Compound & Space group & Case & Functional & Remark & Result \\
\hline
interstitial oxygen in amorphous InGaZnO4 & - & charge 0, as a peroxide ion, with O bonded to Zn at 2.05 Å, Ga at 2.07 Å, and O bonded to Ga at 1.95 Å, Zn at 2.10 Å, In at 2.28 Å & r2SCAN & a learned potential made the glass & bond distance R_O–O 1.529 Å; maximum harmonic wavenumber ν̃_max of the defect atoms, host held fixed 811 cm-1; ⟨q_Bader⟩ of those O atoms -0.73 e \\
bond scission in CH3NH2* yielding CH3NH* + H* on Si-terminated TiSi(210) (axes chosen so that b < c < a) & - & - & optB88-vdW//rev-vdW-DF2 & not checked against measurements & surface reaction energy ΔE, each adsorbate in its own cell 0.26 eV \\
Si(111) with hydrogen termination & - & reaction SnCl4(g) + H* → SnCl3* + HCl(g) (exchange with a surface group; the two bonds swap partners) at a surface Si atom, simulation cell of area 1.15 nm² & r²SCAN+rVV10 & other bonds change too & length of the newly formed Sn–Si bond in the product 2.60 Å \\
SiCl2F2(a) → SiCl2F(a) + F(a) on the Si-terminated (10-12) face of NbSi2 & - & - & rev-vdW-DF2 & not checked against measurements & surface reaction energy ΔE, each adsorbate in its own cell -0.48 eV \\
amorphous SiO2 film surface with an areal OH density of 4.1/nm² & - & reaction O-H* + Hf(NEtMe)4 → O-Hf(NEtMe)3* + HNEtMe (Hf(NEtMe)4 = tetrakis(ethylmethylamido)hafnium) at a full inhibitor layer of acetic acid (bound by AcOH + OH* → C2H3O2* + H2O; 3.4 per nm²), less one molecule per cell,, supercell area of 1.45 nm² & optB88-vdW//r²SCAN+rVV10 & not checked against measurements; one patch of a glass that a learned potential made; the separated products may be too high; the slab has a lower form & energy of the separated products relative to the separated reactants -1.70 eV \\
hydroxyl-bearing (111) face of In2O3 (bixbyite structure) with 3.4 OH per nm² in bridging sites & - & band of the Hf-O stretch of OH bonded to Hf and In (mixed with the In-O stretch of OH bonded to Hf and In; skeletal bend at In bonded to six O; one mode per cell) at the reacting site after the step O-H* + HfCl4 → O-HfCl3* + HCl, simulation cell of 1.8 nm² & rev-vdW-DF2 & not checked against measurements; noisy force constants; the product may have lower forms & integrated IR absorption intensity per cell, polarised along the surface normal 5.5 km/mol \\
bare Ru(0001) & - & reaction Hf(NEtMe)4 → C12H31HfN4* + H* (by C-H scission; Hf(NEtMe)4 = tetrakis(ethylmethylamido)hafnium) at a full inhibitor layer of (dimethylamino)trimethylsilane (bound by SiMe3(NMe2) → SiC5H14N* + ½ H2; 1.9 per nm²), 1.57 nm² cell & rev-vdW-DF2//r²SCAN+rVV10 & not checked against measurements; an unconfirmed saddle; the inhibitors move aside, over an unknown barrier & apparent barrier (transition state vs. separated reactants) 0.27 eV; activation barrier from the adsorbed state 0.87 eV; TS energy on the inhibited surface relative to that on the uninhibited surface, each at its best site 2.97 eV \\
SiH3Cl* → SiH2Cl* + H* on Si-terminated CoSi2(111) with 16.1 Si/nm² preadsorbed & - & A = 1.12 nm² & harmonic transition-state theory on r²SCAN+rVV10//rev-vdW-DF2 & the same calculation in rev-vdW-DF2 missed its lab check on clean surfaces' barriers; DFT didn't follow the whole path & log10(k_f/s⁻¹) at 200 °C 6.9; log10(k_f/s⁻¹) at 300 °C 7.8; log10(k_f/s⁻¹) at 400 °C 8.3; log10 k_b (s⁻¹ per site, unit coverages) at 300 °C -0.7; log10 of the reactive uptake coefficient per gas-surface collision at T = 300 °C -4.8 \\
hexagonal silicon carbide & P63mc & indium on the silicon sublattice at the Si core of a basal 30° Shockley partial, 4H polytype, Burgers vector 1/3⟨1-100⟩, line along ⟨11-20⟩, glide plane (0001), core structure: glide set, with its core atoms paired along the line, one defect per 12.3 Å of line & r2SCAN & not checked against measurements & core-site defect level (+1/-1) above bulk E_v 0.87 eV; charge transition level ε(0/-1) in the bulk, relative to the VBM 0.22 eV \\
the gas-phase dissociative electron attachment e⁻ + PMe2(NEt2) → PMe2⁻ + NEt2 & - & - & r²SCAN-D4//ωB97X-D3(BJ) & not checked against measurements & thermochemical reaction threshold ΔE(0 K) 2.11 eV \\
BMe3 adsorbed on bare TiN(100) & - & non-dissociative adsorption, θ = 0.86 nm⁻² & vdW-DF2 & the same calculation in r2SCAN+rVV10 missed its lab check & adsorption energy E_ads (negative = exothermic) -0.46 eV \\
CH2C(CH)CH2* dissociation to CH2C(C)CH2* and H* on the Mo/N termination of β-Mo2N(001) & - & - & optB88-vdW//rev-vdW-DF2 & the same calculation in rev-vdW-DF2 missed its lab check; the program warned about an electronic state & forward activation barrier from the adsorbed reactant 0.25 eV \\
amorphous multicomponent oxide with In, Ga and Zn cations in a mole ratio of 1:3:2 & - & O atom (bonded to 1 In and 2 Ga at 1.79 to 2.30 Å), defect-free, melt-quenched sample 7 & r2SCAN & such values missed their lab check; a learned potential made the glass & ¹⁷O QCC (C_Q) 5.77 MHz; quadrupolar asymmetry parameter η_Q 0.37 \\
butanal adsorbed on β-Si3N4(0001) with 6.0 NH2 and 6.0 NH per nm² & - & non-dissociative adsorption, θ = 0.67 nm⁻² & RPBE-D3//r²SCAN+rVV10 & not checked against measurements; at best metastable, as a reacted form is lower in r2SCAN+rVV10 & adsorption energy E_ads (negative = exothermic) -0.52 eV \\
Mg_Ru at the Σ3 (112)[1-10] STGB in CsCl-type RuAl & - & substituted for Ru where the boundary is most open, one solute atom per 0.87 nm² of grain boundary & r2SCAN & not checked against measurements; the host has moments that may be an artifact & segregation energy relative to a substitutional site in bulk RuAl (negative = favorable segregation) -0.33 eV \\
pristine C54-TiSi2(001) & - & MoO2Cl2 adsorbed on a full inhibitor layer of (dimethylamino)trimethylsilane (bound by SiMe3(NMe2) → SiC3H9* + C2H6N*; 1.3 per nm²), supercell area 1.57 nm², p_gas = 10 Pa & transition-state theory on rev-vdW-DF2//r²SCAN+rVV10 & not checked against measurements; the slab has a lower form; with estimated vibrations & log10 of the fractional coverage of physisorbed or chemisorbed intact molecules in equilibrium with the gas at 400 °C, not counting reactions 0.0 \\
wz-Al0.67Sc0.33N with a cation-site La concentration of 8.33% & - & film orientation (0001), biaxial strain -2%, one Al28Sc16La4N48 SQS, switching path: uniform, via layered hexagonal & PBEsol & the same calculation in r2SCAN+rVV10 missed its lab check; real films switch at far lower fields & forward intrinsic coercive field (maximum-slope estimate from the switching path) 50.5 MV/cm; E_c,int from the path's maximum slope, backward direction 48.6 MV/cm \\
pair of neutral Cu and Rb atoms in vacuum & - & head-on approach along the lowest potential curve found, at the stated c.m. energy & scalar-relativistic LDA & not checked against measurements & closest-approach distance at 1000 eV 0.593 Å; closest-approach distance at 3000 eV 0.4125 Å \\
tetragonal copper dialuminide & I4/mcm & (301) surface plane, outer planes as cut: Al/Al/Cu/Al at depths of 0.0/0.1/0.5/0.9 Å, axes: 6.0 × 6.0 × 4.9 Å & r²SCAN+rVV10//rev-vdW-DF2 & not checked against measurements & vacuum work function 4.19 eV \\
adsorbate-free Ir(111) & - & Cl atom (bonded to Al, and to Ir of the surface) of intact adsorbed AlMeCl2, adsorbed at an areal density of 0.98/nm² & r²SCAN on r²SCAN+rVV10 geometries & - & ground-state q_Bader(Cl) -0.64 e; Bader atomic charge q(Cl) in the core-hole final state, hole charge counted -0.06 e; adsorbate Bader electron gain in the core-hole state (overstates charge transfer) 0.52 \\
orthorhombic disilicon dinitride oxide & Cmc21 & H-B pair (H_i–B_Si), charge 0, atom: O with 1 H at 0.96 Å and 1 Si at 1.64 Å, 1.0 Å from the defect & HSE06 ΔSCF on r²SCAN geometries & such values missed their lab check & O 1s core-electron binding energy shift (ΔCEBE) relative to the pristine lattice 0.55 eV \\
gas-phase dissociative ionization e⁻ + Ru(allyl)I(CO)3 → Ru(allyl)(CO)3⁺ + I + 2 e⁻ & - & - & r²SCAN-D4//ωB97X-D3(BJ) & not checked against measurements & thermochemical reaction threshold ΔE(0 K) 9.27 eV \\
polar orthorhombic (Pca21) HfO2 with Al on 6.25% of the cation sites and compensating vacancies on 1.56% of the O sites & - & (001) layer strained biaxially by 0%, random alloy modelled by a single Hf30Al2O63 SQS, no domain walls, long axis as 1 and polarization direction as 3, fluorite taken as the nonpolar reference & r²SCAN+rVV10 & not checked against measurements & d33,f (clamped film, out-of-plane) -3.88 pm/V \\
orthorhombic antipolar Hf0.5Zr0.5O2 (space group No. 61, Pbca) containing aluminum on 6.25% of its cation sites and charge-balancing oxygen vacancies on 1.56% of its O sites & - & polar-phase (111) in-plane lattice, ε_∥ = +1%, this phase in its lowest-energy epitaxial orientation, single quasirandom Hf15Zr15Al2O63 supercell & PBEsol & not checked against measurements & calculated band gap E_g (counting any defect levels) 3.74 eV \\